With DFT (r2SCAN), we obtain for Fe3Ni12Al (P4/mmm) a net spin moment of 1.1 μB/atom.
With DFT (r2SCAN), we obtain for FrCuF5 (Immm) a net spin moment of 0.0 μB/atom.